Simulation summary

compound, symmetry, method, result
FePrSi, "P4/nmm, #129", GGA-PBE, density 6.36 g/cm³; energy above competing phases -45 meV/atom; states at Fermi level 0.91 per eV per atom
CuCs₃O₃, "P-1, #2", r²SCAN, net magnetic moment 0.00 μB/atom
ordered Hg₀.₇₅Cd₀.₂₅Sb, "Pc, #7", r²SCAN, formation energy 0.00 eV/atom
(C₄H₈O₂)(Cl₂), "C2/m, #12", HSE06+D3, net magnetic moment 0.00 μB/atom